DFT results

## NiRhPdSn (I-4m2)
DFT (r2SCAN) results
5s-projected electron count per Sn site in the occupied bands: 1.3
Sn 5s-band center vs. EF (occupied states): -8.55 eV
5p-projected electron count per Sn site in the occupied bands: 2.7
Sn 5p-band center vs. EF (occupied states): -4.31 eV